Computed values

According to r2SCAN-D4/SMD//B3LYP-D4, Al-As bond oxidation in an aqueous medium with Br2 as the oxidizing agent (AlAs represented by an AlCl2(H2O)-AsH2 cluster) (1 M etchant, +3 explicit H2O, multi-step oxidation) (remark: this method missed its lab check; includes the metal's uptake of water; the metal may hold too few waters) has a Gibbs energy change ΔG for forming the prereaction complex from the separated reactants at 25 °C of -11.6 kJ mol⁻¹, a Gibbs energy of the intermediate relative to the separated reactants (with the bond whole and no new group other than water on the metal after the oxidant has split, 25 °C) of -250.0 kJ/mol, a Gibbs free energy of TS2 (Al–As bond cleavage) relative to the separated reactants at 25 °C of -247.3 kJ mol⁻¹ and a free energy of the product complex with respect to the isolated reactants at 25 °C of -292.1 kJ mol⁻¹.
According to r²SCAN, a germanium interstitial (Ge_i) in baddeleyite (ZrO2) (most stable configuration on the diffusion path) (remark: a rival form or path lies close; not checked against measurements) has a relaxation volume ΔV_rel of the 0 charge state of 14.5 Å3.
According to harmonic transition-state theory on r2SCAN+rVV10//rev-vdW-DF2, the Al(CH3)Cl* → Al(CH3)* + Cl* step on Al-terminated D0₂₃-ZrAl3(110) (remark: the same calculation in rev-vdW-DF2 missed its lab check on barriers) has a base-10 logarithm of the forward reaction rate constant in s⁻¹ at 200 °C of 11.1, a base-10 logarithm of the forward reaction rate constant in s⁻¹ at 300 °C of 11.4, a base-10 logarithm of the forward reaction rate constant in s⁻¹ at 400 °C of 11.6 and a lg(k_rev/s⁻¹) at 300 °C, site-normalised, unit coverages of 10.3.
At the rev-vdW-DF2 level, oxygen adatom on Si-terminated TaSi2(10-12) bearing 15.7 preadsorbed Si atoms per square nanometre (simulation cell of 1.53 nm² in the surface plane) (remark: the surface itself rearranges; the layer rearranges into a lower form than its reference; the layer has a lower arrangement that the search missed; the layer is metastable) shows a total net Bader charge summed over the adsorbate atoms of -1.62 e, a work function shift upon adsorption of 0.06 eV and an upper end of the adsorbate's harmonic vibrational spectrum of 675 cm-1.
At the HSE level, a Hf atom (bonded to 5 O at 1.91 to 2.18 Å; 3.5 Å from the defect's centre; 2.8 Å into the amorphous Hf0.5Zr0.5O2 from the SiO2/Hf0.5Zr0.5O2 interface nearest the channel's lower face) at interstitial H (charge +1; 1.0 Å into the amorphous Hf0.5Zr0.5O2 from the SiO2/Hf0.5Zr0.5O2 interface nearest the channel's lower face) in a stack of Si(001)/SiO2/Hf0.5Zr0.5O2 stack (remark: one small model of the interface) shows an IAO atomic charge of hafnium in the electronic ground state of 1.59 e.
At the r2SCAN on HSE06 geometries level, Ge on Al's site next to Ge on Al's site in wurtzite AlN (P63mc) (charge -1, spin 1/2, about Cs symmetry, nucleus: N with 3 Al at 1.81 to 1.93 Å and 1 Ge at 1.88 Å, 1.88 Å from the atom with the most spin) (remark: this charge is never the stable one; in a test radical the isotropic part was over 25% off the all-electron value) shows a ¹⁴N Fermi contact hyperfine constant of 23.9 MHz and a ¹⁴N dipolar HFCC A_dip (A∥ = A_iso + 2A_dip) of 5.56 MHz.
According to ωB97M-V/SMD//B3LYP-D4, the aqueous cleavage of the Si-H bond of Si-H at a corner of a ten-atom cage cut from silicon and capped with H, as on a (111) face (a cluster model of silicon) by water (helped by NH3) (associative pathway, 3 additional explicit waters, etchant concentration 1 mol/L) (remark: this method missed its lab check) has a ΔE_elec of the reactant complex vs. separated reactants of -27.6 kJ mol⁻¹, an electronic energy of the first transition state (Si–O bond formation with hydrogen transfer) with respect to the isolated reactants of 22.4 kJ mol⁻¹, a ΔE_elec of the first intermediate (adduct) vs. separated reactants of -2.8 kJ mol⁻¹, an electronic energy of the second transition state (Si–H bond breaking) with respect to the isolated reactants of 62.8 kJ mol⁻¹, an electronic energy of the bond-cleaved second intermediate (new substituent at the center) measured from the reactants at infinite separation of 46.9 kJ mol⁻¹ and an electronic energy of TS3 (H transfer) relative to the separated reactants of 53.5 kJ mol⁻¹.
According to RPBE on rescaled rev-vdW-DF2 geometries, outward migration of atomic oxygen at the silicon-terminated (10-12) surface of NbSi2 (O adlayer at 4.9 at./nm² (5 at./cell), only the most weakly held atom starting below the surface, from its energetically preferred site within a depth of 2.15 Å to its preferred surface site) (remark: not checked against measurements; a lower route may have been missed; the saddle leads to a state with another adatom moved; not the effective barrier, as the route passes a lower minimum that would trap the atom) has a transition-state energy relative to the initial state, excluding zero-point energy of 0.23 eV.
At the r2SCAN molecular dynamics level, the recoil ejection of GaF from the surface of clean amorphous InGaZnO4 after replacing O with 2 F at 3.4 nm⁻² (kick along the outward normal to the group GaF as a whole with ligands that it shared with its neighbours, which has 2 Ga-O, 2 Ga-F and 1 F-Zn bonds to the surface and whose Ga lies 1.52 Å below the highest atom, 1.16 nm² cell at 0 K, one trajectory after a recoil of 14.89 eV, the departing fragment being the kicked atoms with any ligands that hung on them, less any that have broken away) (remark: a learned potential made the glass) shows a highest inward force on the departing fragment of 7.26 eV/Å and a Δz at F_max for the departing fragment of 0.61 Å.
At the optB88-vdW//rev-vdW-DF2 level, the reaction Ru(acac)2(CO)2* → Ru(acac)2(CO)* + CO* on Ru(10-15) precovered with 5.9 CO per nm² (1.69 nm² cell, acac: acetylacetonate) (remark: the same calculation in rev-vdW-DF2 missed its lab check on clean surfaces' barriers) shows a transition-state energy relative to the adsorbed reactant of 0.04 eV.
According to transition-state theory on HSE06-D3(BJ)//r2SCAN+rVV10, the reaction GeCl4(g) → GeCl3* + Cl* (dissociative adsorption) at the two atoms of the upper terrace's last dimer (bare Si and bare Si) on H-covered Si(001)-(2×1) with rebonded SB step edges, apart from the reacting sites (4.73 nm² slab cell) (remark: r2SCAN+rVV10 missed its lab check on barriers) has a log10(k/s⁻¹) from the adsorbed state at 800 °C of 11.3 and a log10(k/s⁻¹) from the adsorbed state at 1000 °C of 11.5.
At the RPBE ΔSCF on r2SCAN+rVV10 geometries level, a surface Rh atom (bonded to H and 9 Rh, and to N of the adsorbate; 0.2 Å above the adsorbate-free surface's top heavy atom) beside the adsorbed product of the step NH3 → NH2* + H* (NH3 dissociates at a bond to H) on clean (111) surface of rhodium (surface concentration Γ = 1.01 nm⁻²) (remark: the product may have lower forms) shows a Rh 3d5/2 binding energy (referenced to the Fermi level, calibrated to one measured line) of 307.19 eV and a Rh 3d5/2 relative binding energy (substrate line set to zero) of -0.03 eV.
At the HSE level, O_i near the SiO2/4H-SiC(1-100) interface (d = 0.0 Å into 4H-SiC (interface 2), q = +1: 1 C + 1 Si bonded, q = -2: 2 Si bonded) (remark: one site in one model; the defect moves or rebonds away from this site; this method missed its lab check; includes rebonding) shows an offset ΔQ of the potential energy minima in the configuration coordinate diagram, 0/-2 of 12.2 amu^½ Å.
At the RPBE//rev-vdW-DF2 level, the Si3H8* → SiH3SiHSiH3* + H* step on CoSi2(111) with Si termination and 4.0 Cp per nm² preadsorbed (simulation cell of 1.49 nm² in the surface plane) (remark: the layer has a lower arrangement that the search missed; the barrier may be too high, as the path starts above the reactants' lowest state) shows a saddle-point energy with respect to the gaseous reactant of 2.37 eV.
According to PBEsol ΔSCF on r2SCAN+rVV10 geometries, a C atom (bonded to 3 H and Al) of intact adsorbed AlMe2Cl on clean (100) facet of the cubic polymorph of TaN (distorted structure) (surface concentration Γ = 0.65 nm⁻²) (remark: not checked against measurements; the thin slab distorts; the surface is metastable, as it has a lower form; the slab is probably too thin, so it may be 0.4 eV off; the hole is probably overscreened in this small cell) has a ΔBE(C 1s) vs. C bonded to 3 H and Al in AlMe2Cl(g) (adsorbate-free surface work function added) of -1.96 eV.
According to GGA-PBEsol, Sn migration by the vacancy mechanism in cubic Sc2O3 (Ia-3) (path: the lowest for long-range travel, on Sc's site, paired with a vacancy of Sc, charge -2) (remark: not checked against measurements) has a migration barrier of 2.66 eV.
At the r²SCAN level, B at the Σ19 (116)[1-10] symmetric tilt grain boundary in bcc W (interstitial, 3.23 solute atoms per nm²) shows a nearest-neighbor B-W distance (shortest) of 2.30 Å, a q_Bader(B solute) of -1.19 e and an expansion normal to the boundary relative to the clean boundary of 0.06 Å.
At the r²SCAN level, vacancy-assisted potassium migration in TaB2 (P6/mmm, No. 191) (substitutional on the Ta site, paired with V_Ta) shows a Bader charge on K in the most stable configuration of 0.46 e, a magnetic moment of the potassium atom in the minimum-energy configuration of 0 μ_B, a defect relaxation volume in the ground state of 2.2 Å3, a shortest K-B distance in the lowest-energy state of 2.48 Å and a shortest K-Ta distance in the lowest-energy state of 3.11 Å.
According to G0W0@ωB97X-D3(BJ)//ωB97X-D3(BJ), gaseous MnCp(CO)2(NCMe) (name: (acetonitrile)dicarbonyl(cyclopentadienyl)manganese) (remark: not checked against measurements) has an EB of occupied level 19 (numbered from the HOMO, degenerate levels grouped) of 17.8 eV, an EB of occupied level 20 (numbered from the HOMO, degenerate levels grouped) of 18.0 eV, an EB of occupied level 21 (numbered from the HOMO, degenerate levels grouped) of 22.3 eV, an EB of occupied level 22 (numbered from the HOMO, degenerate levels grouped) of 25.4 eV, an EB of occupied level 23 (numbered from the HOMO, degenerate levels grouped) of 26.7 eV and an EB of occupied level 24 (numbered from the HOMO, degenerate levels grouped) of 29.3 eV.
According to ωB97X-D3(BJ), the gas-phase abstraction WH2Cp2 + O → WHCp2 + OH has a reaction entropy ΔSr (298 K, 1 bar) of 32.9 J/(mol K) and a ΣZPE(products) − ΣZPE(reactants) of -3.9 kJ mol⁻¹.
At the G0W0@ωB97X-D3(BJ)//ωB97X-D3(BJ) level, gaseous TeI4 (name: tellurium tetraiodide) (remark: not checked against measurements) shows an EB of occupied level 2 (numbered from the HOMO, degenerate levels grouped) of 9.1 eV, an EB of occupied level 3 (numbered from the HOMO, degenerate levels grouped) of 9.3 eV, an EB of occupied level 4 (numbered from the HOMO, degenerate levels grouped) of 10.4 eV, an EB of occupied level 5 (numbered from the HOMO, degenerate levels grouped) of 10.6 eV, an EB of occupied level 6 (numbered from the HOMO, degenerate levels grouped) of 10.8 eV and an EB of occupied level 7 (numbered from the HOMO, degenerate levels grouped) of 11.1 eV.
At the r2SCAN-D4//ωB97X-D3(BJ) level, gaseous Rh(NH2)2 (name: diamidorhodium) (remark: not checked against measurements; this method's vertical and adiabatic electronic energies are in an impossible order, so at least one is poor) shows a vertical EA of 1.07 eV.
According to HSE, a vacancy–vacancy defect pair (V_O–V_O) in alpha-quartz SiO2 (P3_221, No. 154) (N↑ − N↓ equivalent to 1 μB at q = +1 and 0 μB at q = 0, higher-lying local minimum at q = 0) (remark: one charge is never the lowest (negative U)) has a generalized coordinate change ΔQ, charge states +1/0 of 2.34 amu^½ Å and a largest atomic displacement between the +1 and 0 charge states of 0.36 Å.
At the r2SCAN+rVV10 on rev-vdW-DF2 geometries level, an ordered monolayer of the thiol C8H18S (R-SH → RS* + ½ H2, R = octyl) on adsorbate-free TiN(100) (3.2 molecules/nm², 2 per cell) (remark: this kind of calculation missed its lab check; such changes were mostly too negative) shows a work-function modification Δϕ due to the coating of 1.00 eV.
According to r²SCAN, a regular As-As bond with 2 added H atoms near the Al2O3/As-terminated In0.5Ga0.5As(001) interface (1.2 Å inside In0.5Ga0.5As from interface 2, where its bottom As-terminated (001) surface meets Al2O3) (remark: one site in one model; shallow levels aren't counted) has a q (E_VBM ≤ EF ≤ E_CBM, In0.5Ga0.5As) of 0.00 e.
According to r²SCAN, a selenium–titanium defect pair (Se_S–Ti_Mo) in molybdenite (MoS2) (P6_3/mmc, No. 194) (2H phase, at the experimental lattice parameters, q = -2) has a 2-atom average of the Mo net atomic charge (Bader) at 4.1 Å from the defect center of 1.21 e.
According to HISS, iron on the aluminum site (Fe_Al) in rhombohedral AlLaO3 (total spin moment of 4 μB in the +1 charge state and 5 μB in the 0 charge state) (remark: such values missed their lab check) has a photon energy of vertical emission on electron capture at charge +1, if radiative of 3.59 eV and a vertical photoionization energy for hole emission from charge state +1 of 2.57 eV.
According to HSE, interstitial N in HfZrO4 (Pc) (net spin 0 μB at charge +3 and 1 μB at charge +2, in a metastable form at charge +2) (remark: the carrier changes its orbital on the way; one vibration describes it poorly; from an extrapolated curve; such barriers missed their lab check, and real ones can be far lower) has a classical electron capture barrier at charge +3 from the configuration coordinate diagram of 0.05 eV.
At the HSE06 on r2SCAN geometries level, an O atom (bonded to 3 In and 1 Zn; 2.74 Å from the defect) at an O vacancy with one H 3.7 Å away (charge -1; as H on metal; the missing O was bonded to 3 In; the metals nearest to the vacant site are In at 1.9 Å, In at 2.0 Å, In at 2.4 Å, In at 2.7 Å and Zn at 4.0 Å) in a-In-Zn-O (cation ratio In:Zn = 5:1) (remark: such values missed their lab check; a learned potential made the glass; the structure isn't a minimum in HSE06; it may ionize in a larger cell; metals trap two of the electrons, and in HSE06 such forms are almost never as stable as charge +1) shows a NQCC C_Q for ¹⁷O of 2.22 MHz.
According to PBE0-D3(BJ)/SMD//B3LYP-D4, neutral aqueous hydrolysis of Ge(SiH3)3–OH (a cluster mimicking SiGe) at the Ge–O bond (alternative associative route rather than the lowest found, in neat water with 3 additional explicit waters) (remark: this method missed its lab check) has a largest free energy barrier at 25 °C measured from the reactants or any preceding minimum of 111.2 kJ mol⁻¹.
According to HSE, a rhodium interstitial (Rh_i) in 4H-SiC (4H polytype, charge +2, spin 1/2, about Cs symmetry, nucleus: C with 4 Si at 1.88 to 1.99 Å and 1 Rh at 2.32 Å, 2.32 Å from the atom with the most spin) has a carbon-13 contact hyperfine coupling of 61.6 MHz, an anisotropic ¹³C HFC A_aniso (A∥ = A_iso + 2A_aniso) of 11.0 MHz, a net unpaired spin inside the atomic Voronoi polyhedron of 0.113 electrons, a PAW-sphere s spin population of the atom of 0.010 electrons and a p-orbital spin population in the atom's PAW sphere of 0.058 electrons.
At the HSE level, cobalt on the lanthanum site (Co_La) in hexagonal La2O3 (P-3m1, No. 164) (charge +1, spin 5/2, about C3v symmetry, nucleus: La with 7 O at 2.32 to 2.72 Å, 3.35 Å from the atom with the most spin, mean of 3 alike) shows a net unpaired spin inside the atomic Voronoi polyhedron of -0.002 electrons, a PAW-sphere s spin population of the atom of 0.001 electrons, a p-orbital spin population in the atom's PAW sphere of 0.003 electrons and an integrated d spin density inside the atomic PAW sphere of -0.004 electrons.